DFT results

At the SevenNet-0+D3(BJ) (machine-learned potential) level, a neutral vacancy on the O sublattice (site 1 of 6) in CdZn2O3 (Pm) (supercell size: 24 atoms, reference: pure elements) shows a formation enthalpy of 3.19 eV.

According to HSE06, a neutral vacancy on the In sublattice in Heusler ZrAu2In (supercell size: 32 atoms, reference: pure elements) (remark: doubtful: it includes the strain energy of another functional's geometry) has a formation enthalpy of 1.08 eV.

At the r2SCAN level, a neutral Cu-on-Al antisite (site 1 of 4) in WMoCuAl9 (P312) (36-atom cell, from the pure elements) shows a formation enthalpy of 0.68 eV.

According to r²SCAN+D3(BJ), a neutral Ge-on-vanadium antisite defect (13-fold site) in V6Ge2P (P31m) (supercell size: 27 atoms, reference: pure elements) has a formation enthalpy of 2.22 eV.